DFT results

formula  symmetry  functional  Cu 3d partial density of states at the Fermi level per eV per Cu atom  Ag 4d partial density of states at the Fermi level per eV per Ag atom  Au 5d partial density of states at the Fermi level per eV per Au atom
Cu2Ag2Au7  Imm2  r2SCAN  0.10  0.049  0.074